Formula	Symmetry	System	Method	Result
Ge9Sn5	Cm	neutral Ge-on-Sn antisite defect (GeSn) (site 5 of 5), periodic cell with 42 atoms	LAK	D(E) averaged from about 0.4 eV below to about 0.4 eV above EF 0.042 states/eV per atom
Cd2S2Se3Zn3	R3m	(11-20) surface plane, 6.0 Å thick	r2SCAN+D4	γ_surf 0.52 J/m2